Computed values

Q: What does HSE06 give for Be on Si's site next to S on C's site in 4H-SiC (P63mc) (in its lowest form at each charge) (remark: not checked against measurements)?
A: The ΔE_form at ε_vol = -1.5% (hydrostatic), q = +1, EF at VBM is 154 meV, the ΔE_form at ε_vol = +1.5% (hydrostatic), q = +1, EF at VBM is -157 meV, the strain-induced shift in formation energy under -2% in-plane biaxial strain on (001), q = +1, EF = E_VBM is 372 meV, the strain-induced shift in formation energy under +2% in-plane biaxial strain on (001), q = +1, EF = E_VBM is -270 meV, the formation energy at -1% strain under [100] uniaxial stress relative to the unstrained crystal, charge state +1, energetically most favourable orientation, Fermi level at the valence band maximum is 106 meV and the formation energy at +1% strain under [100] uniaxial stress relative to the unstrained crystal, charge state +1, energetically most favourable orientation, Fermi level at the valence band maximum is -59 meV.

Task: estimate the HSE06 result for Ga on Zr's site next to La on Zr's site in monoclinic ZrO2 (P21/c) (in its lowest form at each charge) (remark: not checked against measurements).
Answer: ΔE_form at ε_vol = -1.5% (hydrostatic), q = -2, EF at VBM 219 meV, ΔE_form at ε_vol = +1.5% (hydrostatic), q = -2, EF at VBM -195 meV, strain-induced shift in formation energy under -2% in-plane biaxial strain on (001), q = -2, EF = E_VBM 375 meV, strain-induced shift in formation energy under +2% in-plane biaxial strain on (001), q = -2, EF = E_VBM -340 meV, strain-induced shift in formation energy for charge state q = -2 with EF at the valence band maximum, uniaxial stress along [100], ε = -1% 132 meV and strain-induced shift in formation energy for charge state q = -2 with EF at the valence band maximum, uniaxial stress along [100], ε = +1% -134 meV

Task: estimate the HSE06 result for the Y–Sn complex (Y(Hf)–Sn(Hf)) in monoclinic hafnium(IV) oxide (P2₁/c) (minimum-energy configuration at every charge state) (remark: the supercell may bias an open shell's anisotropy; not checked against measurements).
Answer: formation energy relative to the unstrained crystal at -1.5% hydrostatic volume strain, defect charge 0 169 meV, formation energy relative to the unstrained crystal at +1.5% hydrostatic volume strain, defect charge 0 -182 meV, ΔE_form (-2% biaxial strain, (001) plane, q = 0) 154 meV, ΔE_form (+2% biaxial strain, (001) plane, q = 0) -209 meV, strain-induced shift in formation energy for charge state q = 0, uniaxial stress along [100], ε = -1% 22 meV and strain-induced shift in formation energy for charge state q = 0, uniaxial stress along [100], ε = +1% -28 meV

Q: What does HSE06 give for the Na–B complex (Naᵢ–B(Si)) in quartz (silicon(IV) oxide) (P3₂21) (minimum-energy configuration at every charge state) (remark: the supercell may bias an open shell's anisotropy; not checked against measurements)?
A: The ΔE_form at ε_vol = -1.5% (hydrostatic), q = +1, EF at VBM is 20 meV, the ΔE_form at ε_vol = +1.5% (hydrostatic), q = +1, EF at VBM is -12 meV, the strain-induced shift in formation energy under -2% in-plane biaxial strain on (001), q = +1, EF = E_VBM is 106 meV, the strain-induced shift in formation energy under +2% in-plane biaxial strain on (001), q = +1, EF = E_VBM is -63 meV, the formation energy at -1% strain under [100] uniaxial stress relative to the unstrained crystal, charge state +1, energetically most favourable orientation, Fermi level at the valence band maximum is -28 meV and the formation energy at +1% strain under [100] uniaxial stress relative to the unstrained crystal, charge state +1, energetically most favourable orientation, Fermi level at the valence band maximum is -67 meV.

Q: What does HSE06 give for the N–N complex (N(O)–N(O)) in cubic yttrium sesquioxide (Ia3̄) (minimum-energy configuration at every charge state) (remark: depends on the cell's size; not checked against measurements)?
A: The ΔE_form at ε_vol = -1.5% (hydrostatic), q = +4, EF at VBM is 212 meV, the ΔE_form at ε_vol = +1.5% (hydrostatic), q = +4, EF at VBM is -226 meV, the ΔEf at -2% biaxial strain in the (001) plane, lowest-energy defect orientation, q = +4, EF = E_VBM is 279 meV, the ΔEf at +2% biaxial strain in the (001) plane, lowest-energy defect orientation, q = +4, EF = E_VBM is -260 meV, the formation energy at -1% strain under [110] uniaxial stress relative to the unstrained crystal, charge state +4, energetically most favourable orientation, Fermi level at the valence band maximum is 6 meV and the formation energy at +1% strain under [110] uniaxial stress relative to the unstrained crystal, charge state +4, energetically most favourable orientation, Fermi level at the valence band maximum is -92 meV.

Task: estimate the HSE06 result for Fe on Ga's site in CuAu-I ordered InGaAs2 (P-4m2) (an ordered alloy, in its lowest form at each charge) (remark: not checked against measurements).
Answer: ΔE_form at ε_vol = -1.5% (hydrostatic), q = -1, EF at VBM 2 meV, ΔE_form at ε_vol = +1.5% (hydrostatic), q = -1, EF at VBM -3 meV, strain-induced shift in formation energy under -2% in-plane biaxial strain on (001), q = -1, EF = E_VBM -34 meV, strain-induced shift in formation energy under +2% in-plane biaxial strain on (001), q = -1, EF = E_VBM -23 meV, change in defect formation energy at -1% strain under uniaxial stress along [100] of the tetragonal cell for charge state -1, Fermi level at the VBM -45 meV and change in defect formation energy at +1% strain under uniaxial stress along [100] of the tetragonal cell for charge state -1, Fermi level at the VBM -31 meV

Task: estimate the HSE06 result for the Te–Bi complex (Te(Si)–Bi(Si)) in elemental silicon (minimum-energy configuration at every charge state).
Answer: ΔE_form at ε_vol = -1.5% (hydrostatic), q = +1, EF at VBM 243 meV, ΔE_form at ε_vol = +1.5% (hydrostatic), q = +1, EF at VBM -239 meV, ΔEf at -2% biaxial strain in the (001) plane, lowest-energy defect orientation, q = +1, EF = E_VBM 479 meV, ΔEf at +2% biaxial strain in the (001) plane, lowest-energy defect orientation, q = +1, EF = E_VBM -255 meV, formation energy at -1% strain under [110] uniaxial stress relative to the unstrained crystal, charge state +1, energetically most favourable orientation, Fermi level at the valence band maximum 146 meV and formation energy at +1% strain under [110] uniaxial stress relative to the unstrained crystal, charge state +1, energetically most favourable orientation, Fermi level at the valence band maximum -78 meV

Q: What does HSE06 give for the B–Al complex (B(Si)–Al(Si)) in hafnon (hafnium(IV) silicate) (minimum-energy configuration at every charge state) (remark: not checked against measurements)?
A: The formation energy relative to the unstrained crystal at -1.5% hydrostatic volume strain, defect charge 0 is 70 meV, the formation energy relative to the unstrained crystal at +1.5% hydrostatic volume strain, defect charge 0 is -84 meV, the ΔE_form (-2% biaxial strain, (001) plane, q = 0) is -33 meV, the ΔE_form (+2% biaxial strain, (001) plane, q = 0) is -74 meV, the change in defect formation energy at -1% strain under uniaxial stress along [100] for charge state 0, most favorable orientation is -61 meV and the change in defect formation energy at +1% strain under uniaxial stress along [100] for charge state 0, most favorable orientation is -82 meV.

Task: estimate the HSE06 result for the vacancy–P complex (V(Si)–P(Si)) in zircon (ZrSiO₄) (minimum-energy configuration at every charge state) (remark: not checked against measurements).
Answer: ΔE_form at ε_vol = -1.5% (hydrostatic), q = -3, EF at VBM 222 meV, ΔE_form at ε_vol = +1.5% (hydrostatic), q = -3, EF at VBM -257 meV, strain-induced shift in formation energy under -2% in-plane biaxial strain on (001), q = -3, EF = E_VBM 273 meV, strain-induced shift in formation energy under +2% in-plane biaxial strain on (001), q = -3, EF = E_VBM -428 meV, formation energy at -1% strain under [100] uniaxial stress relative to the unstrained crystal, charge state -3, energetically most favourable orientation, Fermi level at the valence band maximum 71 meV and formation energy at +1% strain under [100] uniaxial stress relative to the unstrained crystal, charge state -3, energetically most favourable orientation, Fermi level at the valence band maximum -94 meV

Q: What does HSE06 give for the Mg–Hf complex (Mg(Si)–Hf(Si)) in β-trisilicon tetranitride (minimum-energy configuration at every charge state) (remark: the supercell may bias an open shell's anisotropy; not checked against measurements)?
A: The ΔE_form at ε_vol = -1.5% (hydrostatic), q = -1, EF at VBM is 474 meV, the ΔE_form at ε_vol = +1.5% (hydrostatic), q = -1, EF at VBM is -474 meV, the strain-induced shift in formation energy under -2% in-plane biaxial strain on (001), q = -1, EF = E_VBM is 780 meV, the strain-induced shift in formation energy under +2% in-plane biaxial strain on (001), q = -1, EF = E_VBM is -918 meV, the formation energy at -1% strain under [100] uniaxial stress relative to the unstrained crystal, charge state -1, energetically most favourable orientation, Fermi level at the valence band maximum is -9 meV and the formation energy at +1% strain under [100] uniaxial stress relative to the unstrained crystal, charge state -1, energetically most favourable orientation, Fermi level at the valence band maximum is -287 meV.

Q: What does HSE06 give for Ca on Al's site next to a vacancy of O in alpha-Al2O3 (R-3c) (in its lowest form at each charge) (remark: not checked against measurements)?
A: The ΔE_form at ε_vol = -1.5% (hydrostatic), q = +1, EF at VBM is 228 meV, the ΔE_form at ε_vol = +1.5% (hydrostatic), q = +1, EF at VBM is -234 meV, the strain-induced shift in formation energy under -2% in-plane biaxial strain on (001), q = +1, EF = E_VBM is 607 meV, the strain-induced shift in formation energy under +2% in-plane biaxial strain on (001), q = +1, EF = E_VBM is -482 meV, the formation energy at -1% strain under [100] uniaxial stress relative to the unstrained crystal, charge state +1, energetically most favourable orientation, Fermi level at the valence band maximum is 52 meV and the formation energy at +1% strain under [100] uniaxial stress relative to the unstrained crystal, charge state +1, energetically most favourable orientation, Fermi level at the valence band maximum is -121 meV.

Task: estimate the HSE06 result for the Y–Sc complex (Y(Zr)–Sc(Hf)) in hafnium zirconate (Pc) (ordered alloy, ground-state structure in each charge state) (remark: the pair may not be bound; not checked against measurements).
Answer: ΔE_form at ε_vol = -1.5% (hydrostatic), q = -2, EF at VBM 165 meV, ΔE_form at ε_vol = +1.5% (hydrostatic), q = -2, EF at VBM -154 meV, strain-induced shift in formation energy under -2% in-plane biaxial strain on (001), q = -2, EF = E_VBM 237 meV, strain-induced shift in formation energy under +2% in-plane biaxial strain on (001), q = -2, EF = E_VBM -228 meV, strain-induced shift in formation energy for charge state q = -2 with EF at the valence band maximum, uniaxial stress along [100], ε = -1% -15 meV and strain-induced shift in formation energy for charge state q = -2 with EF at the valence band maximum, uniaxial stress along [100], ε = +1% 13 meV

Q: What does HSE06 give for the Na–La complex (Na(Ca)–La(Ca)) in cubic calcium difluoride (minimum-energy configuration at every charge state) (remark: not checked against measurements)?
A: The formation energy relative to the unstrained crystal at -1.5% hydrostatic volume strain, defect charge 0 is 87 meV, the formation energy relative to the unstrained crystal at +1.5% hydrostatic volume strain, defect charge 0 is -87 meV, the ΔEf at -2% biaxial strain in the (001) plane, lowest-energy defect orientation, q = 0 is 154 meV, the ΔEf at +2% biaxial strain in the (001) plane, lowest-energy defect orientation, q = 0 is -182 meV, the change in defect formation energy at -1% strain under uniaxial stress along [110] for charge state 0, most favorable orientation is 18 meV and the change in defect formation energy at +1% strain under uniaxial stress along [110] for charge state 0, most favorable orientation is -23 meV.

Task: estimate the HSE06 result for the Y–P complex (Y(Ge)–P(Ge)) in hexagonal germanium(IV) oxide (minimum-energy configuration at every charge state) (remark: not checked against measurements).
Answer: formation energy relative to the unstrained crystal at -1.5% hydrostatic volume strain, defect charge 0 63 meV, formation energy relative to the unstrained crystal at +1.5% hydrostatic volume strain, defect charge 0 -66 meV, ΔE_form (-2% biaxial strain, (001) plane, q = 0) 128 meV, ΔE_form (+2% biaxial strain, (001) plane, q = 0) -152 meV, change in defect formation energy at -1% strain under uniaxial stress along [100] for charge state 0, most favorable orientation -40 meV and change in defect formation energy at +1% strain under uniaxial stress along [100] for charge state 0, most favorable orientation -67 meV

Q: What does HSE06 give for the S–vacancy pair (V(C)–S(C)) in cubic carbon (Fd3̄m) (minimum-energy configuration at every charge state)?
A: The ΔE_form at ε_vol = -1.5% (hydrostatic), q = -2, EF at VBM is 189 meV, the ΔE_form at ε_vol = +1.5% (hydrostatic), q = -2, EF at VBM is -194 meV, the ΔEf at -2% biaxial strain in the (001) plane, lowest-energy defect orientation, q = -2, EF = E_VBM is 114 meV, the ΔEf at +2% biaxial strain in the (001) plane, lowest-energy defect orientation, q = -2, EF = E_VBM is -1003 meV, the formation energy at -1% strain under [110] uniaxial stress relative to the unstrained crystal, charge state -2, energetically most favourable orientation, Fermi level at the valence band maximum is -82 meV and the formation energy at +1% strain under [110] uniaxial stress relative to the unstrained crystal, charge state -2, energetically most favourable orientation, Fermi level at the valence band maximum is -332 meV.

Q: What does HSE06 give for the P–Be complex (P(N)–Be(Ga)) in gallium mononitride (minimum-energy configuration at every charge state) (remark: not checked against measurements)?
A: The formation energy relative to the unstrained crystal at -1.5% hydrostatic volume strain, defect charge 0 is 111 meV, the formation energy relative to the unstrained crystal at +1.5% hydrostatic volume strain, defect charge 0 is -112 meV, the ΔE_form (-2% biaxial strain, (001) plane, q = 0) is 158 meV, the ΔE_form (+2% biaxial strain, (001) plane, q = 0) is -208 meV, the change in defect formation energy at -1% strain under uniaxial stress along [100] for charge state 0, most favorable orientation is 18 meV and the change in defect formation energy at +1% strain under uniaxial stress along [100] for charge state 0, most favorable orientation is -43 meV.

Task: estimate the HSE06 result for Bi on Si's site in Si2N2O (Cmc21) (in its lowest form at each charge) (remark: a doubtful state; not checked against measurements).
Answer: ΔE_form at ε_vol = -1.5% (hydrostatic), q = -1, EF at VBM 242 meV, ΔE_form at ε_vol = +1.5% (hydrostatic), q = -1, EF at VBM -245 meV, strain-induced shift in formation energy under -2% in-plane biaxial strain on (001), q = -1, EF = E_VBM 637 meV, strain-induced shift in formation energy under +2% in-plane biaxial strain on (001), q = -1, EF = E_VBM -672 meV, strain-induced shift in formation energy for charge state q = -1 with EF at the valence band maximum, uniaxial stress along [100], ε = -1% 194 meV and strain-induced shift in formation energy for charge state q = -1 with EF at the valence band maximum, uniaxial stress along [100], ε = +1% -207 meV